Compound	Space group	Case	Method	Remark	Result
gaseous CoCp(CO)(NMe3)⁻	-	doublet, in loosely held pieces, anion of: carbonyl(cyclopentadienyl)(trimethylamine)cobalt	ωB97X-D3(BJ)	-	stockholder (Hirshfeld) charge on Co -0.07 e; integrated spin density on the Co atom (Hirshfeld partitioning) 1.31
α-Al2O3	R-3c	point defect Mo_i, net magnetization 2 μB (q = +2), 1 μB (q = +1)	HISS	this method missed its lab check	ε(+2/+1) − Ev 5.85 eV; Ec − ε(+2/+1) 3.60 eV